Calculated properties

1. P-4m2 HgCdTe2(001) [zincblende (100)] on I-42d ZnSnSb2(100): r2SCAN+rVV10 work per unit area to separate the interface into two free surfaces 0.91 J/m2, d_min (film–substrate) 2.64 Å
2. FeGa2(PO4)3 (C2), at 300 K: r2SCAN+U percentage contribution of four-phonon processes to the scattering of heat-carrying phonons 7, percentage of lattice thermal conductivity from wave-like tunnelling 8
3. non-crystalline hafnium-oxygen (33.3 at.% Hf and 66.7 at.% O), Rh_Hf, mean over sites, Fermi level at the valence band's top, against fcc Rh and hcp Hf: r2SCAN (remark: the same calculation in HSE06 failed its lab check; a learned potential made the glass) E_f (q = 0) 9.53 eV, E_f (q = -1) 10.87 eV, E_f (q = -2) 13.40 eV, E_f (q = -3) 16.55 eV
4. MnSn2I6 (P-31m): r2SCAN + spin-orbit coupling m_orb(Mn) for M ∥ [0 −0.11 1] 0.028 μB
5. TlTi2Br6 (C2/m): r2SCAN+U+rVV10 shifted to the HSE06 gap maximum theoretical PV efficiency for a 0.5-micrometer-thick absorber (direct absorption only) 17.6 %
6. Mg6Ir2Cu (P-3m1): r2SCAN electric field gradient V_zz at Ir -3.47 ×10²¹ V/m², asymmetry parameter η of the Ir EFG tensor 0.00, Ir NQCC (absolute value) 68.4 MHz, highest ν_NQR(Ir) 34.2 MHz
7. LaFeNiP2 (I-4m2): r2SCAN + spin-orbit coupling orbital magnetic moment of iron with spins along [110] 0.048 μB, orbital magnetic moment of nickel with spins along [110] -0.001 μB, orbital magnetic moment of iron with spins along [1 −1 0] 0.045 μB, orbital magnetic moment of nickel with spins along [1 −1 0] 0.005 μB
8. ZnSnP14 (Pnma): r2SCAN + spin-orbit coupling (remark: The undoped crystal's own electrons and holes change the coefficient by 10 μV/K or more up to 10¹⁸ per cm³ at 900 K, and the second set's often at heavier doping and lower temperature too. Those values hang on the gap, and on giving electrons and holes the same relaxation time. r2SCAN usually makes a gap too narrow. In the DFT code and without spin-orbit coupling, HSE06 gives these bands a gap of 1.88 eV) undoped Seebeck coefficient at 600 K in the density-of-states scattering model -371 μV/K
9. Be/SiO2: r2SCAN (remark: a learned potential made the glass) W_sep (unrelaxed) 1.710 J/m2
10. PbO2 (C2/m): HSE06 + spin-orbit coupling S (undoped, 600 K) -535 μV/K, S (undoped, 900 K) -356 μV/K
11. AuGeSe (Pca2_1), 197Au Mössbauer spectrum: r2SCAN gold quadrupole splitting Δ -0.58 mm/s, electric field gradient V_zz at Au -5.34 ×10²¹ V/m², asymmetry parameter η of the Au EFG tensor 0.41
12. LaAuSi (P63/mmc): r2SCAN Au NQCC (absolute value) 622 MHz, highest ν_NQR(Au) 311 MHz